Within RPBE//r2SCAN+rVV10, the reaction O-H* + AlCl3 → O-AlCl2* + HCl (first ligand exchange) on hydroxylated monoclinic ZrO2(-111) surface bearing 2.3 terminal OH, 2.3 bridging OH and 2.3 H2O per nm² (cell area 1.33 nm²) (remark: r2SCAN+rVV10 missed its lab check on barriers; a higher saddle may lie on the way; other bonds change too) is found to have an activation energy from the adsorbed state of 1.07 eV, a TS energy relative to isolated reactants of -0.56 eV, a reverse activation barrier Ea,r with respect to the adsorbed products of 0.52 eV and an overall energy barrier including desorption (largest rise from any state to a subsequent one) of 1.07 eV.